DFT results

Q: What does r²SCAN+SOC give for an Ir_Pt center (12-fold site) in GeInPt5 (P4/mmm) (1 in 20)?
A: The density of states N(E) averaged over approximately EF ± 0.4 eV is 0.504 states/eV per atom.

Q: What does rVV10 give for Hf3In3Ti2 (P6_3/mcm)?
A: The density of states N(E) averaged over approximately EF ± 0.4 eV is 1.069 states/eV per atom.

Task: estimate the r²SCAN result for a PdSn(11-20) slab (P6_3/mmc) (4.1 Å film).
Answer: surface energy σ 0.95 J/m2

Q: What does WC give for a Fe_Pt center in MnP-type platinum monosilicide (1 in 16) (remark: doubtful: it includes the strain energy of another functional's geometry)?
A: The ΔE_sub is 0.23 eV.

Q: What does GAM give for the (001) surface of V3Cu2 (I4/mmm) (13.7 Å film) (remark: doubtful: it includes the strain energy of another functional's geometry)?
A: The surface energy σ is 1.93 J/m2.

Q: What does GGA-PBEsol give for Ca8Rh (Fm-3m)?
A: The V/N is 37.1 Å^3/atom.

Task: estimate the r²SCAN+SOC result for Sn substituting for Al in LuIrAl (P-62m) (16.7% Sn).
Answer: density of states N(E) averaged over approximately EF ± 0.4 eV 0.569 states/eV per atom

Q: What does BEEF-vdW give for an Au3Lu(100) slab (Pmmn) (4.9 Å film) (remark: doubtful: it includes the strain energy of another functional's geometry)?
A: The surface energy σ is 0.71 J/m2.

Q: What does r²SCAN+rVV10 give for a Zn_Fe center in AlCrFeHf (F-43m) (1 in 8) (remark: doubtful)?
A: The ΔE_sub is 1.53 eV.

Q: What does MACE-MPA-0 (machine-learned potential) give for a CoRh(110) slab (I4_1/amd) (6.4 Å film)?
A: The surface energy σ is 2.36 J/m2.

Q: What does SevenNet-0 (machine-learned potential) give for NbCoPb (F-43m)?
A: The bulk elastic modulus is 146 GPa.

Q: What does HSE12s give for Fe3NiPt2 (C2/m)?
A: The density of states N(E) averaged over approximately EF ± 0.2 eV is 0.308 states/eV per atom, the spin polarization near the Fermi level is -30.02 % and the maximum local spin moment is 3.561 Bohr magnetons.

Task: estimate the HSE result for a TaW6(10-10) slab (R-3) (3.4 Å film) (remark: doubtful: it includes the strain energy of another functional's geometry).
Answer: surface energy σ 3.78 J/m2

Task: estimate the r²SCAN+SOC result for ZrPd6Bi (P4/mmm).
Answer: density of states N(E) averaged over approximately EF ± 0.4 eV 0.405 states/eV per atom

Task: estimate the HSE result for a neutral C vacancy (site 2 of 4) in Ta6WC7 (P-1) (42-atom cell, from the pure elements) (remark: doubtful: it includes the strain energy of another functional's geometry).
Answer: E_f 0.51 eV

Q: What does HSE give for a Zn_Cu center in CuMgPd2 (C2/m) (1 in 8) (remark: doubtful: it relaxed to a cell whose proportions differ from the given one's by over 8%)?
A: The density of states N(E) averaged over approximately EF ± 0.4 eV is 0.182 states/eV per atom.